According to r²SCAN+rVV10, the reaction ZrCl4 → ZrCl3* + Cl* (dissociative adsorption) on bare Si(100), with buckled dimers (p(2×2)) (1.18 nm² supercell) (remark: not checked against measurements) has an E(pre-reaction complex) − E(surface) − E(gas-phase reactant) of -1.76 eV, an E(product) − E(separated reactants) of -1.71 eV and a reaction energy (from the separated reactants to the product, at the best site found) of -2.39 eV.
At the ωB97M-V//r²SCAN+rVV10 level, the reaction O-Hf(NEtMe)3* + HCOOH → O-Hf(NEtMe)2(O2CH)* + HNEtMe (co-reactant's ligand exchange; following O-H* + Hf(NEtMe)4 → O-Hf(NEtMe)3* + HNEtMe; the grafted Hf is bonded to one O and one OH of the surface) on α-cristobalite SiO2(101) with 4.9 single Si-OH groups per nm² (1.63 nm² surface cell) (remark: not checked against measurements) shows an adsorption energy before reaction, E(adsorbed) − E(separated) of -0.74 eV and a reaction energy for the lowest-energy site found, between separated reactants and separated products of -1.11 eV.